Computed values

Task: estimate the r2SCAN result for Sr2Mg2GeSi (P-6m2).
Answer: electrons per atom (filled shells, Ge 4s) 1.7, band centre from the valence band top (filled shells, Ge 4s) -8.15 eV, electrons per atom (filled shells, Ge 4p) 4.5, band centre from the valence band top (filled shells, Ge 4p) -1.74 eV, electrons per atom (filled shells, Si 3p) 4.4 and band centre from the valence band top (filled shells, Si 3p) -1.76 eV

Task: estimate the r2SCAN result for TlLa2InO6 (P21/c).
Answer: electrons per atom (filled shells, O 2p) 4.9 and band centre from the valence band top (filled shells, O 2p) -1.69 eV

Q: What does r2SCAN give for HfZrBiP (P-6m2)?
A: The electrons per atom (filled shells, Bi 6p) is 3.6, the band centre from the Fermi level (filled shells, Bi 6p) is -2.79 eV, the electrons per atom (filled shells, P 3p) is 3.7 and the band centre from the Fermi level (filled shells, P 3p) is -4.28 eV.

Q: What does r2SCAN give for Sr2Au4Ga3Al (P-4m2)?
A: The electrons per atom (filled shells, Au 5d) is 9.6, the band centre from the Fermi level (filled shells, Au 5d) is -5.13 eV, the electrons per atom (filled shells, Ga 4s) is 1.5, the band centre from the Fermi level (filled shells, Ga 4s) is -6.36 eV, the electrons per atom (filled shells, Ga 4p) is 2.6 and the band centre from the Fermi level (filled shells, Ga 4p) is -2.98 eV.

Q: What does r2SCAN give for Sc2RuGa3 (R-3m)?
A: The electrons per atom (filled shells, Sc 3d) is 1.8, the band centre from the Fermi level (filled shells, Sc 3d) is -1.89 eV, the electrons per atom (filled shells, Ru 4d) is 7.5, the band centre from the Fermi level (filled shells, Ru 4d) is -2.39 eV, the electrons per atom (filled shells, Ga 4s) is 1.0 and the band centre from the Fermi level (filled shells, Ga 4s) is -7.21 eV.

Task: estimate the r²SCAN+rVV10 result for C19H15N3O3 (P-1).
Answer: electrons per atom (filled shells, C 2p) 2.8, band centre from the valence band top (filled shells, C 2p) -4.34 eV, electrons per atom (filled shells, H 1s) 0.7, band centre from the valence band top (filled shells, H 1s) -5.40 eV, electrons per atom (filled shells, O 2p) 4.5 and band centre from the valence band top (filled shells, O 2p) -2.98 eV

Task: estimate the r2SCAN result for Y2Sc3Rh2 (C2/m).
Answer: electrons per atom (filled shells, Y 4d) 2.1, band centre from the Fermi level (filled shells, Y 4d) -1.62 eV, electrons per atom (filled shells, Sc 3d) 1.7, band centre from the Fermi level (filled shells, Sc 3d) -1.75 eV, electrons per atom (filled shells, Rh 4d) 8.5 and band centre from the Fermi level (filled shells, Rh 4d) -2.84 eV

Task: estimate the r2SCAN result for CaLa4Al2 (R-3m).
Answer: electrons per atom (filled shells, La 5d) 2.4, band centre from the Fermi level (filled shells, La 5d) -1.21 eV, electrons per atom (filled shells, La 4f) 0.1, band centre from the Fermi level (filled shells, La 4f) -0.85 eV, electrons per atom (filled shells, Al 3p) 2.3 and band centre from the Fermi level (filled shells, Al 3p) -1.30 eV

Task: estimate the r2SCAN result for InIrSe3 (C2/m).
Answer: electrons per atom (filled shells, In 5s) 1.1, band centre from the valence band top (filled shells, In 5s) -6.08 eV, electrons per atom (filled shells, In 5p) 1.6, electrons per atom (filled shells, Ir 5d) 7.7, band centre from the valence band top (filled shells, Ir 5d) -2.84 eV and electrons per atom (filled shells, Se 4p) 4.4

Task: estimate the r²SCAN+rVV10 result for Pt2RhO6 (C2/m).
Answer: electrons per atom (filled shells, Pt 5d) 7.6, band centre from the valence band top (filled shells, Pt 5d) -3.85 eV, electrons per atom (filled shells, Rh 4d) 7.0, band centre from the valence band top (filled shells, Rh 4d) -2.83 eV, electrons per atom (filled shells, O 2p) 4.8 and band centre from the valence band top (filled shells, O 2p) -4.18 eV

Task: estimate the r2SCAN result for Ti3GaCN (P-3m1).
Answer: electrons per atom (filled shells, C 2p) 3.3, band centre from the Fermi level (filled shells, C 2p) -3.37 eV, electrons per atom (filled shells, N 2p) 4.2 and band centre from the Fermi level (filled shells, N 2p) -5.66 eV

Q: What does r2SCAN give for Mg4Ni3Rh (R-3m)?
A: The electrons per atom (filled shells, Ni 3d) is 9.1, the band centre from the Fermi level (filled shells, Ni 3d) is -1.62 eV, the electrons per atom (filled shells, Rh 4d) is 9.0 and the band centre from the Fermi level (filled shells, Rh 4d) is -2.28 eV.

Task: estimate the r2SCAN result for Rb3InSi5O12(OH)2 (Cc).
Answer: electrons per atom (filled shells, Rb 4p) 6.0, band centre from the valence band top (filled shells, Rb 4p) -8.39 eV, electrons per atom (filled shells, In 5s) 0.5, band centre from the valence band top (filled shells, In 5s) -4.99 eV, electrons per atom (filled shells, In 5p) 0.8 and band centre from the valence band top (filled shells, In 5p) -3.26 eV

Q: What does r²SCAN+rVV10 give for C17H16ClNO (P21)?
A: The electrons per atom (filled shells, C 2p) is 2.8, the band centre from the valence band top (filled shells, C 2p) is -4.86 eV, the electrons per atom (filled shells, H 1s) is 0.7, the band centre from the valence band top (filled shells, H 1s) is -5.78 eV, the electrons per atom (filled shells, O 2p) is 4.7 and the band centre from the valence band top (filled shells, O 2p) is -3.09 eV.

Task: estimate the r2SCAN result for PbTbCuSe3 (Pnma).
Answer: electrons per atom (filled shells, Pb 6s) 2.0, band centre from the valence band top (filled shells, Pb 6s) -7.79 eV, electrons per atom (filled shells, Pb 6p) 1.5, electrons per atom (filled shells, Tb 5d) 1.9, electrons per atom (filled shells, Cu 3d) 9.7 and band centre from the valence band top (filled shells, Cu 3d) -1.88 eV

Task: estimate the r2SCAN result for Ni6Sn2B (Fm-3m).
Answer: electrons per atom (filled shells, B 2p) 2.7 and band centre from the Fermi level (filled shells, B 2p) -4.97 eV